First-principles data

[v2-sregTM] W-Pt compound WPt2 (Immm), at p = 8 GPa: DOS near EF (about ±0.2 eV) = 0.543 states/eV per atom, mean magnitude of the group velocity on the Fermi surface = 5.736 10⁵ m/s
[LDA (VWN)] magnesium zinc germanide MgZnGe (F-43m): DOS near EF (about ±0.2 eV) = 0.186 states/eV per atom, mean magnitude of the group velocity on the Fermi surface = 8.617 10⁵ m/s
[MACE-MPA-0 (machine-learned potential)] B2 AuZn: formation enthalpy = -0.21 eV/atom [measured: formation enthalpy -46.1 kJ/mol (298 K)]
[r²SCAN+D3(BJ)] K3TaS2Se2 (Fmm2): me* = 1.15 m_e
[PET-MAD-S 1.6 (machine-learned potential)] beta-tungsten monoboride (Cmcm): lowest zone-center optical phonon frequency (negative if imaginary) = 146.1 cm⁻¹
[HISS] ordered Hg0.4Mg0.6S0.6Te0.4 (R3m): computed bandgap energy = 0.66 eV
[r²SCAN] silver indium antimonide AgInSb (Ima2): DOS near EF (about ±0.2 eV) = 0.419 states/eV per atom, Drude ħω_p (rms average over x, y and z) = 5.975 eV, orientationally averaged ρλ figure of merit = 12.93 10⁻¹⁶ Ω m²
[AM05] barium copper silicide BaCuSi (P63/mmc): formation enthalpy = -0.25 eV/atom